Calculated properties

Calculations on SrCa$_{3}$Pb$_{2}$Sn$_{2}$Po$_{6}$Te$_{2}$ in Fmmm, orthorhombic with r2SCAN+rVV10 yield a V/N of 34.9 Å^3/atom.

Calculations on MgHfN$_{2}$ in I4$_{1}$/amd, tetragonal with r2SCAN yield a V/N of 11.2 Å^3/atom.

With r2SCAN, we obtain for Mg$_{3}$Fe$_{4}$Pd$_{6}$ZnAl$_{6}$ in Pmmm, orthorhombic a V/N of 14.0 Å^3/atom.

With r2SCAN+rVV10, we obtain for BiScSnO5 in Pna21 a V/N of 12.8 Å^3/atom.

Calculations on Mn$_{3}$Al$_{10}$ in P6$_{3}$/mmc, hexagonal with r2SCAN yield a V/N of 14.8 Å^3/atom.

With r2SCAN, we obtain for TbTiVN$_{4}$ in P2$_{1}$/c, monoclinic a V/N of 12.9 Å^3/atom.

Calculations on Ba$_{2}$CaRuSb$_{3}$ in P2$_{1}$/m, monoclinic with r2SCAN yield a V/N of 34.3 Å^3/atom.

With r2SCAN, we obtain for MnCo$_{2}$Ir in P4/mmm, tetragonal a V/N of 12.7 Å^3/atom.

Calculations on ZnGeAsP in I2$_{1}$2$_{1}$2$_{1}$, orthorhombic with r2SCAN+rVV10 yield a V/N of 20.9 Å^3/atom.

Calculations on Sc$_{2}$Ir$_{2}$B in Amm2, orthorhombic with r2SCAN yield a V/N of 14.5 Å^3/atom.

Calculations on Sr2Zn2TiN4 in P-3m1 with r2SCAN yield a V/N of 13.8 Å^3/atom.

With r2SCAN+U, we obtain for ZnMnO$_{2}$ in I-42d, tetragonal a V/N of 12.5 Å^3/atom.

With r2SCAN+rVV10, we obtain for AgInO(AsO$_{4}$) in P2$_{1}$/m, monoclinic a V/N of 12.5 Å^3/atom.

Calculations on Bi2Sn2O5 in P21 with r2SCAN+rVV10 yield a V/N of 16.6 Å^3/atom.

With r2SCAN+rVV10, we obtain for HgGe$_{2}$Bi$_{2}$ in Pm, monoclinic a V/N of 29.1 Å^3/atom.

Calculations on BiSnGeO5 in P1 with r2SCAN+rVV10 yield a V/N of 12.5 Å^3/atom.

Calculations on Sc8O7 in P2/c with r2SCAN yield a V/N of 11.9 Å^3/atom.

With r2SCAN+U, we obtain for AgV$_{2}$O$_{5}$ in Pna2$_{1}$, orthorhombic a V/N of 13.6 Å^3/atom.

With r2SCAN+rVV10, we obtain for ScAl$_{4}$Bi$_{4}$ in P1, triclinic a V/N of 25.3 Å^3/atom.

With r2SCAN+rVV10, we obtain for VCu$_{2}$Bi in Pmm2, orthorhombic (ISPIN = 1) a V/N of 16.6 Å^3/atom.

With r2SCAN+rVV10, we obtain for NiSi2Se5F in C2/m a V/N of 22.9 Å^3/atom.

With r2SCAN, we obtain for TiNbSn$_{2}$ in Pmm2, orthorhombic a V/N of 20.2 Å^3/atom.

With r2SCAN, we obtain for MnNi6Be3Si2 in P4/mmm a V/N of 10.0 Å^3/atom.

Calculations on InW$_{3}$O$_{9}$ in P-3m1, trigonal with r2SCAN yield a V/N of 13.2 Å^3/atom.